r²SCAN gives cobalt-site gold (Au_Co) in Al9CoMoRu [No. 146] (1-in-4 replacement) a lattice parameter a of 4.885 Å, a unit-cell parameter c of 25.48 Å and an average bond length at the dopant site (12 nearest neighbors) of 2.770 Å.

r²SCAN gives the (100) face of Cd4Se5Sn [No. 139] (slab thickness = 4.0 Å) an E_vac − E_VBM of 5.47 eV.